* hydrogen loss from adsorbed SiH<sub>3</sub>CH<sub>3</sub> (SiH<sub>3</sub>CH<sub>3</sub>* → SiH<sub>2</sub>CH<sub>3</sub>* + H*) on the Ni/Si-terminated NiSi(010) slab with bulk axes b < a < c: harmonic transition-state theory on RPBE//rev-vdW-DF2 (remark: a bond is so stretched that an adsorbate may be little more than its pieces; the barrier may be too low, as DFT didn't follow the whole path) log10 of the backward rate constant in site⁻¹ s⁻¹ at 300 °C and unit coverages 6.1
* the reaction Co(CH2CHCH2)(CO)3* → Co(CO)3* + CH2CHCH2* on Co/Si-terminated CoSi2(110): harmonic transition-state theory on optB88-vdW//rev-vdW-DF2 (remark: the same calculation in rev-vdW-DF2 missed its lab check on barriers; the path may rise further; only an estimate, as no saddle converged; further bonds break past the saddle) log10 of the backward rate constant in site⁻¹ s⁻¹ at 300 °C and unit coverages -8.0, base-10 logarithm of the reactive sticking coefficient at 300 °C -0.4
* decomposition of surface-bound Si<sub>2</sub>H<sub>6</sub> to surface-bound SiH<sub>3</sub>SiH<sub>2</sub> and H on Si-terminated PtSi(011) (b < a < c) bearing an Si precoverage of 15.8 per nm², 1.58 nm² surface supercell: harmonic transition-state theory on r²SCAN+rVV10//rev-vdW-DF2 (remark: the same calculation in rev-vdW-DF2 missed its lab check on clean surfaces' barriers; the surface itself rearranges; the layer rearranges into a lower form than its reference; an adsorbed state may be short-lived; the search may have missed a lower arrangement of the layer) log10 of the backward rate constant in site⁻¹ s⁻¹ at 300 °C and unit coverages -4.3
* the reaction SiH3Cl* → SiH2Cl* + H* on Si-terminated tetragonal WSi2(112) precovered with 12.9 O per nm², 1.24 nm² cell: harmonic transition-state theory on r²SCAN+rVV10//rev-vdW-DF2 (remark: the same calculation in rev-vdW-DF2 missed its lab check on clean surfaces' barriers; the surface itself rearranges; may include a further rebuilding of the surface) log10 of the backward rate constant in site⁻¹ s⁻¹ at 300 °C and unit coverages -0.1, log₁₀ of the reaction probability per gas-surface collision at 300 °C, without blocking by the layer -9.6
* surface reaction SiBrI_ads → SiI_ads + Br_ads on C54-type TiSi<sub>2</sub>(131) terminated by both Si and Ti atoms (axis convention a < b < c): harmonic transition-state theory on RPBE//rev-vdW-DF2 (remark: further bonds break past the saddle) log10 of the backward rate constant in site⁻¹ s⁻¹ at 300 °C and unit coverages 6.6
* surface step Zn(C<sub>2</sub>H<sub>5</sub>)(acac)* → Zn(C<sub>2</sub>H<sub>5</sub>)* + acac* on the Pt(111) surface, acac: acetylacetonate: harmonic transition-state theory on r²SCAN+rVV10//rev-vdW-DF2 (remark: the same calculation in rev-vdW-DF2 missed its lab check on barriers) log10 of the backward rate constant in site⁻¹ s⁻¹ at 300 °C and unit coverages 11.9, base-10 logarithm of the reactive sticking coefficient at 300 °C 0.0
* Si<sub>2</sub>H<sub>6</sub>* → SiH<sub>3</sub>SiH<sub>2</sub>* + H* on Ir(211) already carrying 12.8 × 10¹⁴ F adatoms/cm², 1.09 nm² surface supercell: harmonic transition-state theory on optB88-vdW//rev-vdW-DF2 (remark: the same calculation in rev-vdW-DF2 missed its lab check on clean surfaces' barriers; the layer rearranges into a higher form than its reference, and a lower one may exist; an adsorbate has partly split; an adsorbed state may be short-lived; the barrier may be too low, as DFT didn't follow the whole path; an earlier saddle may be higher) log10 of the backward rate constant in site⁻¹ s⁻¹ at 300 °C and unit coverages 4.1
* surface reaction Si<sub>2</sub>H<sub>6</sub>* + Br* ⟶ SiH<sub>3</sub>SiH<sub>2</sub>* + HBr* over Si-terminated TaSi<sub>2</sub>(10-12) with 7.9 nm⁻² of preadsorbed Br, 1.53 nm² surface supercell: harmonic transition-state theory on RPBE//rev-vdW-DF2 (remark: the surface itself rearranges; an adsorbed state may be short-lived; the layer has a lower arrangement that the search missed; the barrier may be too high, as the path starts above the reactants' lowest state; the layer rearranges into a higher form than its reference, and a lower one may exist; may include a further rebuilding of the surface) log10 of the backward rate constant in site⁻¹ s⁻¹ at 300 °C and unit coverages -2.2
* reaction Rh(C2H4)2(Cp)* → Rh(C2H4)2* + (Cp)* on Rh(100): harmonic transition-state theory on RPBE//rev-vdW-DF2 (remark: the barrier may be too low, as DFT didn't follow the whole path) log10 of the backward rate constant in site⁻¹ s⁻¹ at 300 °C and unit coverages -1.2, base-10 logarithm of the reactive sticking coefficient at 300 °C 0.0
* Al(CH<sub>3</sub>CH(CH<sub>2</sub>)CH<sub>3</sub>)Cp* → Al(CH<sub>3</sub>CH(CH<sub>2</sub>)CH<sub>3</sub>)* + Cp* on Al/Ru-terminated RuAl(110) (* = adsorbed): harmonic transition-state theory on RPBE//rev-vdW-DF2 log10 of the backward rate constant in site⁻¹ s⁻¹ at 300 °C and unit coverages 6.9
* elementary step CH<sub>3</sub>CHCHC(CH<sub>3</sub>)O* → CH<sub>3</sub>CCHC(CH<sub>3</sub>)O* + H* on the Al/Cu-terminated θ-CuAl<sub>2</sub>(101) surface: harmonic transition-state theory on rev-vdW-DF2 (remark: this method missed its lab check on barriers; the surface itself rearranges) log10 of the backward rate constant in site⁻¹ s⁻¹ at 300 °C and unit coverages 8.2
* the reaction SiH3CH3* → CH3* + SiH3* on Si-terminated Mo3Si(110) precovered with 7.4 CH3 per nm², 1.35 nm² cell: harmonic transition-state theory on r²SCAN+rVV10//rev-vdW-DF2 (remark: the same calculation in rev-vdW-DF2 missed its lab check on clean surfaces' barriers; the layer rearranges into a lower form than its reference; the layer has a lower arrangement that the search missed; the layer rearranges into a higher form than its reference, and a lower one may exist) log10 of the backward rate constant in site⁻¹ s⁻¹ at 300 °C and unit coverages 10.4
* reaction NH<sub>3</sub>* + F* → NH<sub>2</sub>* + HF* on Al-terminated Ni<sub>2</sub>Al<sub>3</sub>(10-11): harmonic transition-state theory on RPBE//rev-vdW-DF2 log10 of the backward rate constant in site⁻¹ s⁻¹ at 300 °C and unit coverages 9.4
* reaction Si<sub>2</sub>H<sub>6</sub>* → SiH<sub>3</sub>SiH<sub>2</sub>* + H* on Ru/Si-terminated CsCl-type RuSi(110) with 3.1 PF<sub>3</sub> per nm² preadsorbed, 0.97 nm² surface supercell: harmonic transition-state theory on rev-vdW-DF2 (remark: this method missed its lab check on clean surfaces' barriers; an adsorbate has partly split) log10 of the backward rate constant in site⁻¹ s⁻¹ at 300 °C and unit coverages 4.6
* SiCl<sub>3</sub>* → SiCl<sub>2</sub>* + Cl* on the Mo/Si-terminated (110) surface of tetragonal MoSi<sub>2</sub>: harmonic transition-state theory on r²SCAN+rVV10//rev-vdW-DF2 (remark: the same calculation in rev-vdW-DF2 missed its lab check on barriers) log10 of the backward rate constant in site⁻¹ s⁻¹ at 300 °C and unit coverages 9.5
* reaction Ru(EtCp)(dmpd)* → Ru(cyclo[C(CHCH3)CHCHCHCH])(dmpd)* + H* on Ru(0001), dmpd: 2,4-dimethylpentadienyl: harmonic transition-state theory on RPBE//rev-vdW-DF2 (remark: an adsorbate's ring lies on the surface, and has nearly left its metal) log10 of the backward rate constant in site⁻¹ s⁻¹ at 300 °C and unit coverages -1.4